Task: estimate the HSE06 hybrid DFT result for the InGa₄PSb₄ (112̄0) surface in R3m (6.4 Å thick).
Answer: valence band maximum below the vacuum level 5.09 eV

Q: What does HSEsol+SOC give for the HfGeSe (100) surface in P4/nmm (7.4 Å thick)?
A: The valence band maximum below the vacuum level is 4.66 eV.

Q: What does GGA-PBEsol give for the MgBe₂S₃ (010) surface in Cc (5.5 Å thick)?
A: The valence band maximum below the vacuum level is 5.88 eV.

Task: estimate the GGA-PBEsol result for the scheelite-type CaMoO₄ (101) surface (9.5 Å thick).
Answer: valence band maximum below the vacuum level 6.17 eV

Q: What does HSE06 hybrid DFT give for the (11-20) surface of LiAuC2 in P-6m2 (13.1 Å film)?
A: The valence band maximum below the vacuum level is 6.71 eV.

Task: estimate the GGA-PBEsol result for the (001) surface of ZnO2 in Pa-3 (7.3 Å film).
Answer: valence band maximum below the vacuum level 5.20 eV

Q: What does DFT-LDA give for a sheet of WSTe in Pmma (1 layer)?
A: The valence band maximum below the vacuum level is 5.03 eV.

Task: estimate the HSE06+D3 result for a freestanding sheet of SnPtSSe₃ in Cm (2L) (remark: doubtful).
Answer: valence band maximum below the vacuum level 6.27 eV

Q: What does GGA-PBEsol give for the (010) surface of CaO2 in C2/c (5.3 Å film)?
A: The valence band maximum below the vacuum level is 3.09 eV.

Q: What does rev-vdW-DF2 give for the BaCa₃Se₄ (110) surface in P4/mmm (12.2 Å thick)?
A: The valence band maximum below the vacuum level is 4.53 eV.

Task: estimate the r2SCAN meta-GGA result for the CdHg₄SSe₄ (100) surface in I4̄m2 (8.6 Å thick).
Answer: valence band maximum below the vacuum level 5.65 eV

Task: estimate the DFT-LDA result for the (11-20) surface of B2PSb in R3m (3.5 Å film).
Answer: valence band maximum below the vacuum level 5.51 eV